DFT results

According to CHGNet 0.3.0 (machine-learned potential), LaPdSn in P-62m (+1.5% uniaxial strain along [11-20]) has a lowest zone-centre optic mode frequency (negative when imaginary) of 35.85 cm⁻¹.
According to GGA-PBEsol, Ga2Al2As3Bi in R3m has a lowest zone-centre optic mode frequency (negative when imaginary) of 32.87 cm⁻¹, an average lattice thermal conductivity at 300 K of 10.74 W m-1 K-1, an in-plane (⊥ c) lattice thermal conductivity at 300 K of 14.13 W m-1 K-1 and a κ_l,avg (300 K, no isotope scattering) of 10.81 W m-1 K-1.
At the GGA-PBEsol level, Pt5Rh in P4/mmm shows a lowest zone-centre optic mode frequency (negative when imaginary) of 53.66 cm⁻¹, a ρ_ph(300 K) in the ab plane of 9.957 μΩ·cm, a ρ_c (phonon-limited, 300 K) of 12.35 μΩ·cm, an electron-phonon coupling strength λ of 0.481 and a 300 K electron mean free path of 5.057 nm.
At the vdW-DF3-opt1 level, pyrite-type SiO2 in Pa-3 (at 1.5 GPa) shows a lowest zone-centre optic mode frequency (negative when imaginary) of 325.6 cm⁻¹.
According to GGA-PBEsol, VRuCoSi3 in R3m (at 12 GPa) has a lowest zone-centre optic mode frequency (negative when imaginary) of 160.4 cm⁻¹.
According to r2SCAN meta-GGA, SrSn2Br5Cl in Cm (cell parameters taken from SrPb2Br5Cl) has a lowest zone-centre optic mode frequency (negative when imaginary) of -49.47 cm⁻¹, an average ε_∞ of 4.028 and a zero-frequency electronic refractive index (directional average) of 2.007.
At the r2SCAN meta-GGA level, MgCd2ZnO4 in Amm2 shows a lowest zone-centre optic mode frequency (negative when imaginary) of 54.81 cm⁻¹, an average lattice thermal conductivity at 300 K of 15.71 W m-1 K-1 and a κ_l,avg (300 K, no isotope scattering) of 16.51 W m-1 K-1.
At the MACE-MPA-0 (machine-learned potential) level, Ti2Pt2NiCuAl2 in P-4m2 (uniaxial strain ε = -1% along [001]) shows a lowest zone-centre optic mode frequency (negative when imaginary) of -60.97 cm⁻¹.